[rev-vdW-DF2] adsorbed O2 on Rh(111) with preadsorbed CO at 6.0 per nm², slab area 1.01 × 10⁻¹⁴ cm² per cell: nearest surface Rh distance from adsorbate O = 1.97 Å, oxygen–oxygen bond length in the adsorbate = 1.41 Å